DFT results

SiC in P6₃mc, hexagonal, interstitial hydrogen at a (0001) single Shockley-type stacking fault, (4,2) in Zhdanov notation,, 6H polytype, Zhdanov numbers counted towards the Si face, charge +1 by PBEsol on r2SCAN geometries (remark: not checked against measurements) => segregation energy (on the lowest site near the fault's middle, negative if bound, from the side of the polar fault on which the guest's energy is lower) 0.000 eV
the reaction Ir(C2H4)2(Cp)* → Ir(C2H4)(Cp)* + C2H4* on Ir(111) precovered with 5.6 CO per nm², 1.61 nm² cell by harmonic transition-state theory on RPBE//rev-vdW-DF2 (remark: DFT didn't follow the whole path; may be too fast, as any rise to the separated fragments isn't counted; the reactant is unbound in this method, so this means little) => log10 of the forward rate constant in s⁻¹ (200 °C) -16.3, log10 of the forward rate constant in s⁻¹ (300 °C) -11.4, log10 of the forward rate constant in s⁻¹ (400 °C) -8.0
2H-WSe₂, point defect Re_W, net spin 1 μB at charge 0 and 0 μB at charge -1 by HISS (remark: a lower electronic state was found; such values missed their lab check) => vertical photoionization energy (electron release from charge -1) 0.35 eV, vertical emission energy if radiative (hole capture at charge -1) 1.19 eV
anatase TiO₂, Mg_Ti-Y_Ti pair, charge -1, atom: O with 1 O at 1.49 Å, 1 Mg at 1.98 Å, 1 Ti at 2.02 Å and 1 Y at 2.25 Å, 2.0 Å from the defect by HSE06 ΔSCF on r2SCAN geometries (remark: such values missed their lab check) => core-level O 1s binding-energy shift (relative to the perfect crystal) 2.47 eV